First-principles data

Q: What does r2SCAN+D3(BJ) give for Rb₂NbO₃F (space group I4mm)?
A: The formation energy is -2.8 eV/atom.

Q: What does DFT (PBEsol) give for a La atom occupying a Zr lattice site (La_Zr) in zirconium monosulfide (space group P4/nmm) (1 out of 16)?
A: The density of states within about 0.4 eV of the Fermi level is 0.575 states/eV per atom.

Task: estimate the HISS result for a Ge atom occupying an O lattice site (Ge_O) (next to 3 Al and 1 Ti) in β-aluminium titanate (space group Cmcm) (1 out of 30).
Answer: calculated widest gap near the Fermi level 3.145 eV and calculated gap between filled and empty levels 2.579 eV

Task: estimate the TASK result for a free-standing 2D crystal of PbAt₂ (space group R-3m) (2-layer slab).
Answer: electron affinity 2.9 eV